DFT results

Within PBE0, FeSb2O4 (space group P42/mbc) (remark: in its own antiferromagnetic order) is found to have a magnetic moment per atom of 0.0 μB/atom.